Task: estimate the LDA+SOC result for a 2D form of As2Te3 (-0.8% biaxial strain in its plane).
Answer: electron affinity 4.34 eV